When Ti2GeO6 (space group C222, #21) is calculated with DFT-PBE, the formation energy is -2.56 eV/atom.
We ran DFT-PBEsol on BaSrPb2O6 (space group P4/mmm) and found that its formation energy is -1.73 eV/atom.
When Zn4SSe2Te (space group Pm) is calculated with HSE06@PBE, the computed Eg (direct) is 1.503 eV.
We ran DFT (LDA) on Be2BiI (space group P3m1, #156) (remark: doubtful) and found that its GH is 14.11 GPa, its modulus of elasticity (Hill average) is 36.50 GPa, its elastic stiffness constant C11 is 68.45 GPa, its elastic stiffness constant C12 is 49.27 GPa, its elastic stiffness constant C13 is 2.41 GPa and its elastic stiffness constant C33 is 44.54 GPa.